DFT results

Q: What does r²SCAN+rVV10 give for the etch step (*O)2(*SiF)SiF + F2(g) → (*O)2SiF2 + *SiF2 (F2 breaking the Si-Si dimer bond; O inserted in two of its back bonds) on dimerized Si(100)-(2×1) with one terminal Si-F bond per dimer atom (cell area 1.18 nm²)?
A: The ZPE correction to ΔE_rxn (product relative to separated reactants) is 0.10 eV.

Q: What does r²SCAN+rVV10 give for the reaction AsH2* + H* → AsH* + H2(g) (elimination from an adsorbed fragment; the group's H leaves with the other site's H) at neighbouring atoms of two dimers in one row (Ge-AsH2 and Ge-H) on otherwise H-covered Si(001)-2×1 (2.36 nm² cell)?
A: The difference in zero-point energy between the separated products and the reactant state (products minus reactant) is -0.13 eV.